DFT results

Formula & Symmetry & Case & Theory & Density of states within about 0.4 eV of the Fermi level [states/eV per atom] \\
\hline
intermetallic BaCaZn$_{2}$Sn$_{2}$ & Imm2, #44 & at 2 GPa & GGA-PBEsol & 0.306 \\
Rh2Ir4In7Sn & Pm & - & SG4 & 0.629 \\